Calculated properties

We ran OFR2 on Ni3Ga in I4/mmm and found that its electronic DOS in a window of about ±0.2 eV centered on the Fermi energy is 1.329 states/eV per atom and its avg. Fermi velocity v$_F$ is 1.839 10⁵ m/s.

When Hg$_3$PbSSe$_3$ in No. 156 (under biaxial strain of -3% in the (0001) plane) is calculated with vdW-DF3-opt2, the calculated bandgap is 0.00 eV.

When WTiO$_5$ in No. 26 (+0.75% uniaxial strain parallel to [100]) is calculated with PBEsol, the length of lattice vector a is 3.406 Å, the unit-cell edge length b is 11.63 Å, the unit-cell edge length c is 5.632 Å, the mass density is 4.639 g/cm^3, the average nearest-neighbor distance is 1.791 Å and the d$_{min}$(O–first shell) is 1.722 Å.

We ran rev-vdW-DF2 on strontium dichloride (SrCl$_2$) in No. 166 and found that its isotropic shear modulus μ (Hill approximation) is 8.00 GPa, its Hill-averaged Young's modulus is 21.07 GPa, its stiffness matrix element C11 is 42.20 GPa, its stiffness matrix element C12 is 17.47 GPa and its stiffness matrix element C13 is 14.83 GPa. As measured, SrCl2 (fluorite, Fm-3m) has a shear modulus of 14.41 GPa (single crystal, 298 K, isotropic Hill average from single-crystal elastic constants, Brillouin scattering).